{"compound": "Ti₂CoPd₂Si₄", "space_group": "P3̄m1", "system": "+1.6% uniaxial strain along [11-20]", "method": "DFT (PBEsol)", "DOS near E_F (about ±0.2 eV) [states/eV per atom]": 0.595, "energy difference ΔE with respect to the unstrained lattice [meV/atom]": 1.518, "tension-positive uniaxial stress [GPa]": 2.275}